Calculated properties

rev-vdW-DF2 run on MoCl2(ads) → MoCl(ads) + Cl(ads) on the Mo(110) surface (remark: this method puts whole depositions too far uphill) finished: reaction energy for separately adsorbed reactants and products = 0.04 eV
RPBE//rev-vdW-DF2 run on formation of MoO* and N* from MoON* on the Mo/N-terminated β-Mo2N(001) slab finished: intrinsic activation energy of the surface step, from the adsorbed reactant = 1.14 eV
DFT-PBEsol run on antipolar orthorhombic Pbca HfO2 with a beryllium cation fraction of 6.25% and a compensating oxygen-vacancy concentration of 3.12% of O sites, cell and ions relaxed to zero stress, single Hf30Be2O62 SQS cell (remark: not checked against measurements) finished: energy relative to the polar orthorhombic Pca2_1 phase = -1.4 meV per formula unit
HSE06 on r2SCAN geometries run on low-density amorphous InGaZnO4 (5.24 g/cm³), Zn atom (bonded to 4 O; 2.65 Å from the defect) at interstitial H (charge -1; as H on metal; nearest metals In at 1.8 Å, Zn at 2.7 Å, Zn at 2.7 Å, Ga at 2.9 Å and Ga at 3.3 Å) (remark: such values missed their lab check; a learned potential made the glass; usually not the lowest form at this charge) finished: ⁶⁷Zn quadrupole coupling C_Q (eQV_zz/h) = -17.1 MHz
PBEsol on HSE06 geometries run on α-quartz SiO2 in P3221, P_Si-Ga_Si complex, charge -1, spin 1/2, about C1 symmetry, nucleus: Si with 4 O at 1.61 to 1.62 Å, 3.03 Å from the atom with the most spin (remark: this charge is never the stable one; the isotropic part lacks core polarization) finished: ²⁹Si isotropic hyperfine coupling constant = -0.18 MHz, ²⁹Si dipolar hyperfine coupling T (A∥ = a_iso + 2T) = -1.20 MHz
transition-state theory on ωB97M-V//r2SCAN+rVV10 run on OH-terminated amorphous HfO2 (6.7 OH nm⁻²), reaction [CH3O3S]* + HfCl4 → Cl* + [CH3O3S]HfCl3* at a full inhibitor layer of methanesulfonic acid (bound by MeSO3H + OH* → CH3SO3* + H2O; 4.2 per nm²), less one molecule per cell,, 1.19 nm² slab cell, gas phase at 10 Pa (remark: not checked against measurements; one patch of a glass that a learned potential made; other bonds change too; the product can fall back, so it assumes a further step that takes 1 s; the reference layer relaxed to a lower form; with estimated vibrations) finished: log10 of the net turnover frequency in s⁻¹ at 150 °C, neglecting competing reactions = -5.0, log10 of the net turnover frequency in s⁻¹ at 250 °C, neglecting competing reactions = -4.6, log10 of the net turnover frequency in s⁻¹ at 350 °C, neglecting competing reactions = -5.9
RPBE//rev-vdW-DF2 run on fragmentation of adsorbed Al(CH3O)Cl2 into AlCl2 and CH3O adspecies on Al-terminated Al3Ta(110) finished: intrinsic activation energy of the surface step, from the adsorbed reactant = 0.91 eV, transition-state level on the energy profile, with the gas-phase reactant as zero = -0.94 eV
r2SCAN+rVV10//rev-vdW-DF2 run on AlCl2I* → AlClI* + Cl* on Al/Sc-terminated Al3Sc(111) (remark: the same calculation in rev-vdW-DF2 missed its lab check) finished: intrinsic activation energy of the surface step, from the adsorbed reactant = 0.38 eV, transition-state level on the energy profile, with the gas-phase reactant as zero = -1.87 eV